Calculations on a vacancy of N in wurtzite AlN (space group P63mc) (net spin 0 μB at charge +3 and 1 μB at charge +2) with HSE (remark: such barriers missed their lab check, and real ones can be far lower) yield a hole capture barrier E_b (classical, CCD, initial charge state q = +2) of 0.02 eV and a Marcus barrier height for hole trapping at the defect with charge +2 of 0.02 eV. Calculations on 1,3-dimethylimidazol-2-ylidene adsorbed on amorphous SiO2 with 4.1 F per nm² (coverage 0.69 per nm², intact) with rev-vdW-DF2//r2SCAN+rVV10 (remark: not checked against measurements; one small patch, and a learned potential made the glass; the surface is metastable, as it has a lower form) yield an adsorption energy E_ads (negative = exothermic) of -1.42 eV. Calculations on an yttrium-for-boron substitution (Y_B) in cubic BAs (neutral, Y relaxed off the site, like an interstitial beside a vacancy) with HSE06 (partly with r2SCAN force constants) + T-matrix and Boltzmann transport (remark: the same calculation in r2SCAN missed its lab check; from a small supercell, whose images affect the defect strongly) yield a defect density required to reduce the lattice thermal conductivity by 10% at 300 K of 2.6e+17 per cm³ and a defect density required to reduce the lattice thermal conductivity by 50% at 300 K of 2.6e+18 per cm³. With scalar-relativistic r2SCAN, we obtain for the isolated neutral C–Pt diatomic system (lowest electronic state found, relative to the separate atoms) (remark: not checked against measurements; lacks spin-orbit coupling, which matters here) a pair potential V(r) at r = 0.8 Å of 126.2 eV, a pair potential V(r) at r = 0.9 Å of 69.69 eV, a pair potential V(r) at r = 1 Å of 37.21 eV, a pair potential V(r) at r = 1.1 Å of 18.11 eV, a pair potential V(r) at r = 1.2 Å of 6.740 eV and a pair potential V(r) at r = 1.3 Å of 0.024 eV.